{"formula": "cubic Pr4Rh7Sb6", "sg": "Im-3m", "xc": "r²SCAN", "calculated density [g/cm³]": 9.40, "decomposition energy (negative if stable) [meV atom⁻¹]": 26, "total density of states (TDOS) at E_F [per eV per atom]": 0.52}
{"formula": "triclinic N3SrW", "sg": "P1", "xc": "r2SCAN+rVV10", "calculated density [g/cm³]": 7.35, "decomposition energy (negative if stable) [meV atom⁻¹]": 56, "atomization energy per atom [eV/atom]": 5.82}
{"formula": "Mg2In2Te5", "sg": "P-3m1", "xc": "r²SCAN", "calculated density [g/cm³]": 5.09, "decomposition energy (negative if stable) [meV atom⁻¹]": 32, "atomization energy per atom [eV/atom]": 2.87}
{"formula": "Fe3CrV4O16", "sg": "C2", "xc": "r2SCAN+U", "calculated density [g/cm³]": 3.90, "decomposition energy (negative if stable) [meV atom⁻¹]": 13}
{"formula": "cubic BiHgTi6", "sg": "Pm-3", "xc": "r²SCAN", "calculated density [g/cm³]": 8.00, "decomposition energy (negative if stable) [meV atom⁻¹]": 16, "atomization energy per atom [eV/atom]": 4.01, "total density of states (TDOS) at E_F [per eV per atom]": 1.17}
{"formula": "rhombohedral Cr2Se3", "xc": "r²SCAN", "calculated density [g/cm³]": 5.53, "decomposition energy (negative if stable) [meV atom⁻¹]": -26, "atomization energy per atom [eV/atom]": 3.75, "total density of states (TDOS) at E_F [per eV per atom]": 0.03, "experiment": "Cr2Se3 (M (monoclinic, I2/m), C2/m): density = 5.84 g/cm³ (X-ray density); Cr2Se3 (phase not stated): cohesive energy = 3.47 eV per atom (heats of formation)"}
{"formula": "orthorhombic AlCNSi", "sg": "Pmn21", "xc": "r2SCAN+rVV10", "calculated density [g/cm³]": 3.25, "decomposition energy (negative if stable) [meV atom⁻¹]": 53, "atomization energy per atom [eV/atom]": 6.21}
{"formula": "trigonal Ag2BaS4Sn", "sg": "P3121", "xc": "r²SCAN", "calculated density [g/cm³]": 4.77, "decomposition energy (negative if stable) [meV atom⁻¹]": 13, "atomization energy per atom [eV/atom]": 3.76, "experiment": "Ag2BaS4Sn (orthorhombic, I222): density = 4.994 g/cm³ (directly measured density)"}